Computed values

When PbCa3S4 (P4/mmm, #123) (2 GPa) is calculated with LDA, the calculated smallest direct gap is 1.007 eV.

We ran GLLB-SC on Zr2Te3SeCl4 (Cm, #8) and found that its calculated smallest direct gap is 1.873 eV.

We ran HSE06 on AlCdSbSe (R3m, #160) (at the lattice parameters of CdAlSbS) and found that its calculated smallest direct gap is 1.456 eV.

When MgGeP2 (I-42d, #122) (sheared by +1.5% between the [100] and [001] axes) is calculated with LC-ωPBE+SOC, the calculated smallest direct gap is 6.298 eV, the energy relative to the unstrained structure is 0.872 meV/atom and the shear component of the stress tensor is 0.880 GPa. As measured, unstrained MgGeP2 (sphalerite, F-43m) has a band gap of 2.0 eV.

We ran LDA+U on scheelite-type LuVO4 (I41/a) (+1% biaxial strain in the (110) plane) and found that its calculated smallest direct gap is 2.869 eV. Measurements on unstrained LuVO4 (I41/amd) find a band gap of 3.8 eV (single crystal).

When La2Si2O7 (C2/m, #12) is calculated with r²SCAN+D3(BJ)-ATM, the calculated smallest direct gap is 5.180 eV.

We ran LDA on OsGa3 (P42/mnm) (at 6 GPa) and found that its calculated smallest direct gap is 0.828 eV.

When Sr2Ba2P2O (I4/mmm, #139) (+2% equibiaxial strain in (001), other strain components zero) is calculated with RS-DDH, the calculated smallest direct gap is 1.486 eV.